First-principles data

* monoclinic Al₄Ga₂PAs₅ in Cm, No. 8, neutral arsenic antisite on the aluminum site (AsAl) (site 4 of 4), 36-atom cell: HSE06@PBE theoretical max. energy gap near EF 0.717 eV, theoretical E_LUMO − E_HOMO 0.717 eV
* tetragonal GeSiC₂ in P4̄m2, No. 115: PBE theoretical max. energy gap near EF 1.496 eV, theoretical E_LUMO − E_HOMO 1.496 eV
* tetragonal HgMg₂SeTe₂ in I4̄m2, No. 119, neutral magnesium antisite on the mercury site (MgHg), under +2.4% of biaxial strain in the (001) plane (on the ordered crystal's own axes), 30-atom cell: HSE06@PBE theoretical max. energy gap near EF 1.883 eV, theoretical E_LUMO − E_HOMO 1.883 eV
* rhombohedral GaBAs₂ in R3m, No. 160, aluminum substitutional on gallium (AlGa), 1 in 7: r2SCAN theoretical max. energy gap near EF 0.623 eV, theoretical E_LUMO − E_HOMO 0.623 eV